First-principles data

1. KGeBrF2 (space group Pnma): r2SCAN+rVV10 formation energy from the elements -2.13 eV/atom
2. La2Au (space group No. 63): r²SCAN mean atomic volume 32.2 A^3/atom